Computed values

HSE06 run on BaPt3 (R-3m), (10-10) surface, 6.6 Å film finished: electron work function = 3.58 eV
PET-MAD-S 1.6+D3(BJ) (machine-learned potential) run on RhPoBr (No. 12) finished: atomic volume = 25.1 Å³/atom
PET-OMat-S (machine-learned potential) run on HfCoAl2 (No. 123), B_i^{0}, 32-atom cell, μ_i = μ_i(pure element) finished: E_f = 0.48 eV
HSE06 run on CrNi7 (No. 187), Ag_Ni (site 1 of 3), substitution level 1/21 finished: near-Fermi-level density of states (DOS, window half-width ≈ 0.4 eV) = 0.389 states/eV per atom, spin polarization ratio near the Fermi energy = -22.64 %, largest atomic spin magnetic moment = 3.239 Bohr magnetons
SOGGA run on WTi2VC4(11-20) surface (No. 160), thickness t = 7.5 Å finished: electron work function = 4.04 eV
DD-RSH-CAM run on PbZr3O7 (No. 11), F_O (site 6 of 7), substitution level 1/28 finished: calculated largest spacing between adjacent energy levels near the Fermi level = 2.901 eV, calculated gap between the highest occupied and lowest unoccupied levels = 1.707 eV, net magnetic moment of the simulation cell (spin only) = 1 Bohr magnetons, largest atomic spin magnetic moment = 0.102 Bohr magnetons
OFR2 run on 6R-TaS2 (R3m), Au substituting for Ta (site 1 of 2), 1 in 8 (remark: doubtful: it includes the strain energy of another functional's geometry) finished: substitution energy E_sub = 4.49 eV
r2SCAN run on SrPt2SnAs(010) surface (No. 11), thickness t = 6.7 Å finished: γ_surf = 0.79 J m⁻²